Computed values

LiCrPBr (space group P3m1), (11-20) surface, 3.5 Å film / PBEsol / surface energy 0.6 J/m2
MoTaSTe3 (space group P3m1), Bi substituting for Te (site 3 of 3), 16.7% Bi / PBE+D3(BJ) / lattice constant a 3.442 Å / lattice constant c 13.41 Å / mean distance from the doped site to its 3 nearest neighbours 2.955 Å / change in volume per atom -0.448 %